Computed values

Q: What does r2SCAN+rVV10 give for Rb$_{5}$TeCl$_{3}$ (No. 160)?
A: The calculated band gap is 1.89 eV.

Q: What does r2SCAN+rVV10 give for RaSeS (No. 11)?
A: The calculated band gap is 1.42 eV.

Task: estimate the r2SCAN result for La$_{2}$Al$_{3}$Si (No. 25).
Answer: calculated band gap 0.00 eV

When As4O6 (Fd-3m) is measured, the band gap is 4.0 eV (senarmontite type).
Q: What does DD-r2SCANH with spin-orbit coupling give for arsenolite (As4O6) (Fd-3m)?
A: The calculated band gap is 7.06 eV.

Task: estimate the HSE06 result for HfB2O5 (P21/c).
Answer: calculated band gap 6.27 eV

Task: estimate the HSE06 result for KAcSiSe$_{4}$ (No. 4).
Answer: calculated band gap 3.09 eV

Task: estimate the r2SCAN+rVV10 result for ThGeF$_{8}$ (No. 125).
Answer: calculated band gap 3.69 eV

Q: What does PBE give for BaSrIr$_{4}$ (No. 216)?
A: The calculated band gap is 0.00 eV.

Task: estimate the HSE06 result for In$_{2}$Ti$_{2}$O$_{7}$ (No. 227).
Answer: calculated band gap 2.03 eV

Task: estimate the HSE06 result for distorted perovskite CaHfS$_{3}$.
Answer: calculated band gap 2.34 eV

Task: estimate the HSE06 with spin-orbit coupling result for NiPdO$_{4}$ (No. 13).
Answer: calculated band gap 2.51 eV

In experiments on LaAlO3 (R-3c), the band gap is 5.6 eV (perovskite).
Task: estimate the evGW0 result for rhombohedral LaAlO$_{3}$.
Answer: calculated band gap 6.42 eV

Q: What does HSE06 give for TlCdCl$_{3}$ (No. 63)?
A: The calculated band gap is 4.45 eV.

Task: estimate the DD-RSH-CAM with spin-orbit coupling result for CaPb$_{2}$I$_{6}$ (No. 166).
Answer: calculated band gap 2.81 eV

Q: What does r2SCAN+D4 give for BiZnO$_{2}$Cl (No. 11)?
A: The calculated band gap is 3.93 eV.

In experiments on Mg0.5Zn0.5O (alloy), the band gap is 4.5 eV (film).
Task: estimate the HSE06 result for MgZnO$_{2}$ (No. 166).
Answer: calculated band gap 4.47 eV